DFT results

compound; system; functional; remark; result
Si(100)-(2×1) with H-Si-Si-H surface dimers; reaction Si-H* + Hf(NEt2)4 → Si-Hf(NEt2)3* + HNEt2 (ligand exchange on a hydrogen-ended surface), 1.18 nm² cell; HSE06-D3(BJ)//r2SCAN+rVV10; "not checked against measurements; a lower path may exist; crowded by its periodic images"; "surface reaction barrier from the adsorbed reactant, E_act 0.65 eV; apparent barrier referenced to separated reactants -0.47 eV; barrier for the back reaction of the adsorbed products 0.34 eV"
free-standing (011) slab of polar orthorhombic (Pca21) HfO₂ with 8 cation layers; polar axis c, with 2 × (F⁻ added on the positive face and O replaced by F on the negative face) per 37 Å² cell; r2SCAN+rVV10; "not checked against measurements; it may have no barrier to the lower form; only metastable"; "avg. bond length (cation layer no. 7 from the +P surface) 2.119 Å; avg. bond length (cation layer no. 8 from the +P surface) 2.036 Å"
SiI3CH3 adsorbed on Si-terminated C54-TiSi2(111); -; rev-vdW-DF2; this method missed its lab check; "energy of adsorption (negative = exothermic) -0.68 eV; E_form using CH₄, SiH₄, HI and H₂ gases as references -2.64 eV"
decomposition of surface-bound CCCHCHCHCHCHO to surface-bound CHCHCHCHCHCC and oxygen adatom on Cu(111); -; harmonic transition-state theory on rev-vdW-DF2; this method missed its lab check on barriers; "log10(kf/s⁻¹) at 200 °C -5.4; log10(kf/s⁻¹) at 300 °C -2.1; log10(kf/s⁻¹) at 400 °C 0.2; log10 of the site-normalized backward rate constant in s⁻¹ at unit coverages, 300 °C 5.0"